Simulation summary

DFT-LDA predicts that tetragonal OsLa₄ (101) (space group I4₁/amd) has a work function of 2.91 eV.
r2SCAN meta-GGA predicts that the (112) surface of CaCoPt4AuSn (space group P4/mmm) (remark: on (112), O next to Ca, H to Pt) has a barrier to splitting adsorbed H2O in r2SCAN of 0.77 eV and a transition-state energy for splitting H2O in r2SCAN of -0.08 eV.